Relaxed structures from a DFT study of the ligand transfer F* + Zn(CH3)2 → CH3* + ZnF(CH3), which hands CH3 to a top Sc atom (originally bonded to 5 F) on ScF3(100) at its fivefold site

They can include metastable forms and reference structures, such as a clean host or a free molecule. Learned potentials proposed many of the starting structures, and made any amorphous part.

A slab (C2F90H6Sc30Zn), relaxed in r2SCAN+rVV10 with the first 35 atoms held:
129
Lattice="12.7155 0 0 0 12.7155 0 0 0 30" pbc="T T F"
F 8.837 1.39 6.002
F 1.21 3.934 6.002
F 6.298 6.477 6
F 11.379 9.02 6.001
F 3.749 11.561 6.002
Sc 8.912 1.263 7.825
Sc 1.282 3.806 7.824
Sc 6.368 6.349 7.822
Sc 11.455 8.892 7.823
Sc 3.825 11.435 7.824
F 10.866 0.598 7.906
F 0.639 1.844 7.917
F 3.237 3.141 7.907
F 5.725 4.387 7.915
F 8.323 5.684 7.906
F 10.812 6.931 7.918
F 0.694 8.227 7.902
F 3.183 9.474 7.919
F 5.78 10.771 7.904
F 8.268 12.017 7.918
F 4.487 0.663 8.087
F 6.963 1.904 8.101
F 9.573 3.205 8.089
F 12.049 4.447 8.099
F 1.943 5.748 8.091
F 4.419 6.989 8.096
F 7.029 8.292 8.088
F 9.506 9.533 8.1
F 12.117 10.835 8.087
F 1.877 12.076 8.102
Sc 0.005 0.001 8.293
Sc 5.091 2.544 8.293
Sc 10.177 5.087 8.293
Sc 2.548 7.63 8.292
Sc 7.634 10.173 8.293
F 8.941 1.218 10.008
F 1.335 3.694 9.961
F 6.433 6.232 10.012
F 11.531 8.824 9.968
F 3.87 11.299 9.97
F 12.682 0.117 10.21
F 5.076 2.711 10.202
F 10.042 5.173 10.204
F 2.471 7.777 10.207
F 7.551 10.275 10.206
F 4.439 0.644 11.894
Sc 1.27 3.816 11.91
F 12.061 4.407 11.924
Sc 11.454 8.903 11.922
Sc 3.825 11.439 11.92
Sc 8.908 1.261 11.986
F 1.867 5.743 12.004
Sc 6.362 6.347 11.987
F 4.432 6.958 11.989
F 6.988 8.269 12.021
F 9.535 9.519 12.013
F 12.067 10.821 12.048
F 1.903 12.053 12.031
F 10.833 0.669 12.136
F 6.98 1.886 12.129
F 3.181 3.225 12.109
F 9.511 3.194 12.146
F 10.839 6.994 12.069
F 8.287 12.062 12.125
F 0.682 1.906 12.21
Sc 5.074 2.533 12.241
Sc 10.184 5.092 12.244
F 0.645 8.297 12.207
F 3.211 9.537 12.225
F 5.725 10.822 12.201
Sc 0.008 0.003 12.275
F 5.754 4.431 12.268
F 8.278 5.738 12.276
Sc 2.551 7.628 12.268
Sc 7.635 10.163 12.271
F 8.936 1.185 14.038
F 1.218 3.947 13.991
F 6.248 6.542 14.035
F 11.36 8.935 14.002
F 3.794 11.644 13.99
F 4.811 2.304 14.173
F 10.53 5.174 14.176
F 2.602 7.519 14.224
F 7.693 10.108 14.23
F 0.015 12.62 14.234
F 6.95 1.899 15.839
F 9.566 3.199 15.84
F 5.688 4.421 15.784
F 8.311 5.726 15.776
Sc 1.259 3.829 15.907
Sc 11.453 8.912 15.919
Sc 3.806 11.458 15.9
Sc 8.867 1.315 15.994
Sc 6.39 6.305 15.979
F 0.643 1.953 16.082
F 0.612 8.276 16.105
F 3.207 9.58 16.113
F 5.673 10.818 16.131
F 10.756 0.671 16.204
Sc 5.052 2.526 16.226
Sc 10.202 5.099 16.227
F 7.017 8.191 16.245
F 1.942 12.055 16.236
F 8.253 12.134 16.203
F 3.102 3.181 16.299
F 1.9 5.672 16.254
F 4.508 6.937 16.278
F 10.857 7.047 16.323
F 9.594 9.518 16.269
F 12.07 10.757 16.295
Sc 12.696 0.012 16.372
F 4.415 0.578 16.399
F 12.146 4.434 16.392
Sc 2.573 7.625 16.358
Sc 7.628 10.166 16.37
F 5.476 2.773 18.041
F 9.757 4.896 18.042
H 5.722 5.606 18.123
H 7.366 6.417 18.121
F 0.015 0.147 18.201
H 7.913 1.174 18.153
H 9.553 1.987 18.155
F 2.492 7.716 18.188
F 7.564 10.212 18.204
Zn 7.635 3.798 18.314
C 8.503 2.044 18.479
C 6.771 5.553 18.453
H 6.678 5.745 19.528
H 8.59 1.864 19.556

A slab (C2F90H6Sc30Zn), relaxed in r2SCAN+rVV10 with the first 35 atoms held:
129
Lattice="12.7155 0 0 0 12.7155 0 0 0 30" pbc="T T F"
F 8.837 1.39 6.002
F 1.21 3.934 6.002
F 6.298 6.477 6
F 11.379 9.02 6.001
F 3.749 11.561 6.002
Sc 8.912 1.263 7.825
Sc 1.282 3.806 7.824
Sc 6.368 6.349 7.822
Sc 11.455 8.892 7.823
Sc 3.825 11.435 7.824
F 10.866 0.598 7.906
F 0.639 1.844 7.917
F 3.237 3.141 7.907
F 5.725 4.387 7.915
F 8.323 5.684 7.906
F 10.812 6.931 7.918
F 0.694 8.227 7.902
F 3.183 9.474 7.919
F 5.78 10.771 7.904
F 8.268 12.017 7.918
F 4.487 0.663 8.087
F 6.963 1.904 8.101
F 9.573 3.205 8.089
F 12.049 4.447 8.099
F 1.943 5.748 8.091
F 4.419 6.989 8.096
F 7.029 8.292 8.088
F 9.506 9.533 8.1
F 12.117 10.835 8.087
F 1.877 12.076 8.102
Sc 0.005 0.001 8.293
Sc 5.091 2.544 8.293
Sc 10.177 5.087 8.293
Sc 2.548 7.63 8.292
Sc 7.634 10.173 8.293
F 8.959 1.144 9.998
F 1.32 3.701 9.973
F 6.419 6.219 9.973
F 11.521 8.778 9.968
F 3.91 11.314 9.971
F 12.64 0.141 10.205
F 5.042 2.687 10.206
F 10.113 5.232 10.207
F 2.471 7.765 10.208
F 7.548 10.337 10.206
Sc 1.276 3.804 11.927
Sc 6.364 6.35 11.926
F 6.965 8.275 11.93
Sc 11.447 8.888 11.92
Sc 3.822 11.436 11.922
F 1.901 12.042 11.936
F 4.433 0.643 11.996
Sc 8.911 1.26 11.974
F 6.976 1.869 12.036
F 9.521 3.193 11.974
F 12.071 4.417 12.029
F 1.877 5.734 12.007
F 4.436 6.953 12.003
F 9.521 9.501 11.978
F 12.063 10.809 11.998
F 3.187 3.207 12.137
F 10.829 0.642 12.214
F 0.674 1.895 12.205
F 5.762 4.446 12.229
F 8.271 5.751 12.209
F 10.844 6.982 12.191
F 0.641 8.29 12.214
F 3.218 9.526 12.201
F 5.727 10.83 12.236
F 8.299 12.055 12.249
Sc 5.09 2.538 12.265
Sc 10.174 5.074 12.272
Sc 2.546 7.621 12.269
Sc 7.63 10.157 12.257
Sc 0.014 12.701 12.262
F 8.882 1.455 13.996
F 1.27 3.92 14.002
F 6.312 6.556 13.999
F 11.345 9.026 13.985
F 3.697 11.594 13.99
F 4.998 2.475 14.218
F 10.236 4.995 14.228
F 2.608 7.515 14.225
F 7.641 9.883 14.209
F 0.187 12.543 14.207
F 8.255 12.047 15.77
F 10.813 0.603 15.867
Sc 1.282 3.815 15.92
Sc 6.363 6.388 15.913
Sc 11.434 8.893 15.897
Sc 3.793 11.461 15.902
Sc 8.911 1.247 15.967
F 7.013 1.901 16.025
F 0.683 1.928 16.114
F 5.726 4.519 16.129
F 8.226 5.736 16.115
F 10.828 7.022 16.139
F 0.589 8.255 16.095
F 3.187 9.578 16.099
F 5.665 10.793 16.128
F 4.444 0.581 16.269
F 9.552 3.119 16.261
F 3.138 3.19 16.27
F 12.144 4.418 16.288
F 1.91 5.668 16.274
F 4.508 6.995 16.281
F 9.575 9.506 16.293
Sc 7.631 10.187 16.292
F 12.078 10.732 16.27
Sc 12.706 12.706 16.331
Sc 5.108 2.547 16.351
Sc 10.174 5.061 16.372
Sc 2.543 7.63 16.364
F 6.991 8.225 16.404
F 1.959 12.05 16.382
H 9.551 0.072 17.882
H 7.81 0.715 17.929
F 12.417 0.129 18.14
F 7.689 10.591 18.131
F 5.279 2.526 18.179
F 10.106 5.174 18.2
F 2.479 7.759 18.19
C 8.789 0.65 18.415
H 9.157 1.616 18.758
Zn 8.337 12.102 19.843
H 8.332 10.036 21.253
C 7.942 11.047 21.385
H 6.861 10.972 21.516
H 8.367 11.465 22.298

A slab (C2F90H6Sc30Zn), relaxed in r2SCAN+rVV10 with the first 35 atoms held:
129
Lattice="12.7155 0 0 0 12.7155 0 0 0 30" pbc="T T F"
F 8.837 1.39 6.002
F 1.21 3.934 6.002
F 6.298 6.477 6
F 11.379 9.02 6.001
F 3.749 11.561 6.002
Sc 8.912 1.263 7.825
Sc 1.282 3.806 7.824
Sc 6.368 6.349 7.822
Sc 11.455 8.892 7.823
Sc 3.825 11.435 7.824
F 10.866 0.598 7.906
F 0.639 1.844 7.917
F 3.237 3.141 7.907
F 5.725 4.387 7.915
F 8.323 5.684 7.906
F 10.812 6.931 7.918
F 0.694 8.227 7.902
F 3.183 9.474 7.919
F 5.78 10.771 7.904
F 8.268 12.017 7.918
F 4.487 0.663 8.087
F 6.963 1.904 8.101
F 9.573 3.205 8.089
F 12.049 4.447 8.099
F 1.943 5.748 8.091
F 4.419 6.989 8.096
F 7.029 8.292 8.088
F 9.506 9.533 8.1
F 12.117 10.835 8.087
F 1.877 12.076 8.102
Sc 0.005 0.001 8.293
Sc 5.091 2.544 8.293
Sc 10.177 5.087 8.293
Sc 2.548 7.63 8.292
Sc 7.634 10.173 8.293
F 8.934 1.185 9.997
F 1.306 3.712 9.975
F 6.424 6.221 9.972
F 11.532 8.809 9.972
F 3.888 11.325 9.972
F 12.681 0.112 10.209
F 5.077 2.674 10.21
F 10.102 5.19 10.209
F 2.464 7.764 10.208
F 7.548 10.306 10.204
Sc 1.274 3.809 11.93
Sc 6.361 6.352 11.923
Sc 11.45 8.896 11.926
Sc 3.823 11.439 11.924
F 4.435 0.649 11.994
Sc 8.91 1.262 11.975
F 12.068 4.41 12.05
F 1.868 5.739 12.023
F 4.433 6.953 11.984
F 6.966 8.272 11.961
F 9.526 9.507 11.989
F 12.065 10.813 12.049
F 1.901 12.046 12.006
F 10.835 0.657 12.127
F 6.977 1.879 12.122
F 3.189 3.217 12.089
F 9.506 3.201 12.059
F 10.849 6.985 12.115
F 0.681 1.899 12.206
F 5.761 4.444 12.227
F 8.268 5.755 12.213
F 0.645 8.298 12.224
F 3.218 9.53 12.2
F 5.726 10.829 12.212
F 8.291 12.057 12.188
Sc 5.082 2.543 12.266
Sc 10.175 5.088 12.27
Sc 2.547 7.626 12.27
Sc 7.632 10.159 12.263
Sc 0.009 12.711 12.277
F 8.976 1.3 14
F 1.317 3.894 14.014
F 6.283 6.529 13.994
F 11.332 8.951 14.002
F 3.747 11.598 13.99
F 4.883 2.509 14.226
F 10.294 5.148 14.224
F 2.635 7.52 14.225
F 7.659 9.954 14.211
F 0.056 12.609 14.236
F 6.98 1.917 15.829
Sc 1.297 3.808 15.934
Sc 6.364 6.382 15.905
Sc 11.44 8.891 15.919
Sc 3.809 11.455 15.9
F 8.268 12.074 15.922
Sc 8.895 1.265 15.976
F 9.571 3.158 15.995
F 0.674 1.934 16.124
F 5.725 4.504 16.148
F 8.232 5.738 16.095
F 0.602 8.252 16.07
F 3.2 9.578 16.118
F 5.672 10.801 16.099
F 10.777 0.613 16.165
F 4.446 0.588 16.312
Sc 5.116 2.538 16.318
F 12.166 4.437 16.298
Sc 10.185 5.066 16.35
F 1.934 5.661 16.26
F 4.512 6.981 16.3
F 10.846 7.032 16.307
F 9.583 9.497 16.284
Sc 7.636 10.18 16.339
F 12.085 10.729 16.29
F 1.96 12.052 16.284
F 3.149 3.179 16.374
Sc 2.551 7.629 16.363
F 6.99 8.208 16.362
Sc 12.71 12.705 16.383
H 7.75 0.674 17.933
H 8.411 2.411 17.922
F 12.692 0.099 18.212
F 5.513 2.492 18.158
F 9.97 4.907 18.169
F 2.455 7.742 18.188
F 7.593 10.477 18.153
C 8.345 1.445 18.434
H 9.313 1.08 18.773
Zn 7.121 1.963 19.874
H 5.119 2.738 21.16
C 6.132 2.442 21.437
H 6.605 3.28 21.953
H 6.068 1.612 22.142

A slab (CF89H3Sc30), relaxed in r2SCAN+rVV10 with the first 35 atoms held:
123
Lattice="12.7155 0 0 0 12.7155 0 0 0 30" pbc="T T F"
F 8.837 1.39 6.002
F 1.21 3.934 6.002
F 6.298 6.477 6
F 11.379 9.02 6.001
F 3.749 11.561 6.002
Sc 8.912 1.263 7.825
Sc 1.282 3.806 7.824
Sc 6.368 6.349 7.822
Sc 11.455 8.892 7.823
Sc 3.825 11.435 7.824
F 10.866 0.598 7.906
F 0.639 1.844 7.917
F 3.237 3.141 7.907
F 5.725 4.387 7.915
F 8.323 5.684 7.906
F 10.812 6.931 7.918
F 0.694 8.227 7.902
F 3.183 9.474 7.919
F 5.78 10.771 7.904
F 8.268 12.017 7.918
F 4.487 0.663 8.087
F 6.963 1.904 8.101
F 9.573 3.205 8.089
F 12.049 4.447 8.099
F 1.943 5.748 8.091
F 4.419 6.989 8.096
F 7.029 8.292 8.088
F 9.506 9.533 8.1
F 12.117 10.835 8.087
F 1.877 12.076 8.102
Sc 0.005 0.001 8.293
Sc 5.091 2.544 8.293
Sc 10.177 5.087 8.293
Sc 2.548 7.63 8.292
Sc 7.634 10.173 8.293
F 8.969 1.18 10.019
F 1.332 3.701 9.983
F 6.412 6.216 9.979
F 11.535 8.802 9.967
F 3.905 11.308 9.976
F 12.643 0.142 10.209
F 4.974 2.758 10.185
F 10.119 5.201 10.208
F 2.488 7.779 10.211
F 7.527 10.278 10.206
F 6.956 1.9 11.944
Sc 1.278 3.807 11.937
Sc 6.366 6.349 11.931
Sc 11.451 8.897 11.922
Sc 3.823 11.432 11.926
F 1.916 12.063 11.939
F 4.451 0.648 11.957
Sc 8.912 1.265 12.042
F 9.55 3.199 12.049
F 1.906 5.727 11.999
F 4.445 6.97 12.008
F 6.973 8.255 11.997
F 9.53 9.51 11.982
F 12.085 10.811 12.016
F 12.092 4.437 12.067
F 10.839 6.995 12.124
F 0.671 1.908 12.219
Sc 5.095 2.538 12.165
F 3.189 3.182 12.161
F 5.738 4.437 12.225
F 8.263 5.733 12.201
F 0.646 8.277 12.211
F 5.718 10.816 12.231
F 8.284 12.048 12.182
F 10.834 0.639 12.269
Sc 10.181 5.087 12.276
Sc 2.549 7.622 12.272
F 3.203 9.539 12.251
Sc 7.636 10.16 12.27
Sc 0.017 12.706 12.276
F 8.686 1.403 13.997
F 1.359 3.925 14.028
F 6.274 6.41 14.019
F 11.361 8.989 13.992
F 3.747 11.694 14.001
F 4.992 2.462 14.188
F 10.273 5.154 14.222
F 2.619 7.474 14.226
F 7.654 9.931 14.208
F 0.248 12.536 14.211
F 10.874 0.603 15.882
Sc 1.293 3.812 15.943
Sc 6.368 6.373 15.934
Sc 11.444 8.89 15.911
Sc 3.816 11.452 15.905
F 8.273 12.047 15.912
F 9.577 3.179 16.033
F 3.224 9.571 16.034
F 0.763 1.92 16.086
Sc 5.106 2.526 16.114
F 0.61 8.235 16.087
F 5.677 10.848 16.101
Sc 8.967 1.238 16.168
F 6.929 1.933 16.23
F 8.205 5.698 16.152
F 10.848 7.027 16.209
F 5.698 4.445 16.309
F 12.178 4.419 16.267
F 1.958 5.645 16.322
F 4.501 6.931 16.295
F 6.969 8.199 16.279
F 9.596 9.495 16.284
Sc 7.653 10.197 16.341
F 12.123 10.717 16.289
Sc 0.009 12.698 16.344
F 4.441 0.647 16.396
F 3.203 3.179 16.401
Sc 10.182 5.053 16.363
Sc 2.552 7.628 16.359
F 2.003 12.047 16.365
F 12.658 0.167 18.164
F 10.116 5.095 18.192
F 2.523 7.805 18.18
F 7.529 10.287 18.165
C 8.9 1.187 18.338
H 8.164 0.466 18.712
H 9.871 0.903 18.762
H 8.648 2.171 18.752
